barium monoferrite (BaFe2S4) (I4/m) by r²SCAN -> field gradient Vzz (S) -4.75 ×10²¹ V/m², field gradient's asymmetry (S) 0.14, quadrupole coupling size (S) 7.97 MHz, highest NQR line (S) 4.00 MHz